First-principles data

magnesium zirconium nitride MgZr3N4 [No. 221], element: Mg by r2SCAN, harmonic => RMS displacement of Mg along one axis at 298 K (r2SCAN) 0.068 Å